Simulation summary

bcc Ta(100)/tetragonal MgSiAs2(110) stack by r2SCAN+rVV10 with HSE06 band edges (remark: this method failed a lab check: a barrier's change between two metals on one substrate) -> Schottky barrier Φn 0.833 eV, Schottky barrier Φp 0.923 eV
ML WSi2N4 on a Zn(10-10) electrode by r2SCAN+rVV10 with HSE06 band edges (remark: this method failed a lab check: a barrier's change between two contacts, against spectra) -> Schottky barrier Φn 1.16 eV, Schottky barrier Φp 1.54 eV